Simulation summary

Q: What does DFT (r2SCAN) give for tetragonal scheelite lutetium niobate (+1% (001) biaxial strain)?
A: The energy relative to the unstrained structure is 2.709 meV/atom and the average in-plane normal stress (+ tensile, − compressive) is 3.576 GPa.

Task: estimate the PET-OMat-S (machine-learned potential) result for Co2HfSi2 (space group I4/mmm, no. 139) (+2% (110) biaxial strain).
Answer: volume per atom 14 Å^3/atom